Calculated properties

GGA-PBE run on Y3Mn2Tl4Ga5 (space group Immm) finished: lattice constant a = 4.539 Å, lattice constant b = 9.898 Å, lattice constant c = 13.36 Å
GGA-PBE run on InGaN₂ (space group P3m1), ordering with P3m1 symmetry, 12% of pairs unlike (remark: doubtful: it includes the strain energy of another functional's geometry) finished: formation energy = -0.08 eV per atom
SevenNet-0 (machine-learned potential) run on HfSiC2 (space group P3m1) (remark: without LO-TO splitting) finished: highest zone-center phonon = 825 cm⁻¹
r²SCAN run on La₃AgGeS₇ (space group P6₃), (0001) plane strained biaxially by +2%, remaining dimensions unchanged finished: mean distance to the nearest neighbour = 2.488 Å, shortest distance from Ag to its first shell of neighbours = 2.465 Å, longest distance from Ag to its first shell of neighbours = 2.465 Å